With r2SCAN on HSE06 geometries, we obtain for Si on Hf's site next to Zr on Hf's site in HfO2 (Pca21) (charge +1, spin 1/2, about C1 symmetry, nucleus: O with 1 Zr at 2.00 Å and 2 Hf at 2.13 to 2.22 Å, 2.84 Å from the atom with the most spin) (remark: the electron may be partly the host's own; in a test radical the isotropic part was over 25% off the all-electron value) an isotropic ¹⁷O HFCC of -6.49 MHz and a uniaxial hyperfine constant b of the oxygen-17 nucleus (A∥ = a + 2b) of -5.27 MHz.

With r2SCAN+rVV10, we obtain for the reaction O-GaMe2* + Me2NNH2 → O-GaMe(NHNMe2)* + CH4 (co-reactant's ligand exchange; following O-H* + GaMe3 → O-GaMe2* + CH4; the grafted Ga is bonded to one O and one OH of the surface) on hydroxylated α-cristobalite SiO2(101) (single silanols, 4.9 OH/nm²) (1.63 nm² cell) (remark: not checked against measurements) a ΔE_rxn (separated reactants → separated products) of -0.62 eV, an overall reaction energy at the most favourable site found (isolated reactants → isolated products) of -0.99 eV, an energy of reaction with all products still adsorbed, relative to the isolated reactants of -0.83 eV and an energy of desorption of the volatile reaction product of 0.22 eV.

Calculations on the etch step *ZrF2 + *O + HF(g) + HF(g) → *ZrF2-F + *O-H + HF(g) (HF splitting its H-F bond over ZrF2 and O, with a second HF as the proton's relay) on fluorinated monoclinic ZrO2(001), with 7.5 bridging F per nm² (1.07 nm² cell) with rev-vdW-DF2//r2SCAN+rVV10 (remark: not checked against measurements; no saddle was found; the barrier from the intact adsorbed state is unknown) yield a largest forward energy span between any two states of the reaction profile, including desorption of 0.56 eV.

With HSE06, we obtain for a Sb-on-La substitution (Sb_La) in A-La2O3 (charge +1, spin 1/2, about C3v symmetry, nucleus: O with 1 Sb at 1.99 Å and 3 La at 2.44 to 2.45 Å, 1.99 Å from the atom with the most spin) (remark: this charge is never the stable one) a p-projected spin magnetization within the atom's PAW sphere of -0.006 electrons.